With HSE06 ΔSCF on r2SCAN+rVV10 geometries, we obtain for a surface Hf atom (bonded to 5 F and 3 O, and to N of the adsorbate; 1.6 Å below the adsorbate-free surface's top heavy atom) beside intact adsorbed N2H4 on surface-fluorinated (-111)-oriented monoclinic HfO<sub>2</sub> (fluorine areal density 18.3 nm⁻²) (areal coverage of 0.76 per square nanometer) (remark: its lab check passed, but had no case like this; the surface is metastable, as it has a lower form; its calibration, in a metal, may not carry over; a bond of the surface opens; less sure for a transition metal in a compound) a Hf 4f7/2 binding energy (referenced to the vacuum level of the adsorbate-free surface, calibrated to one measured line) of 24.95 eV.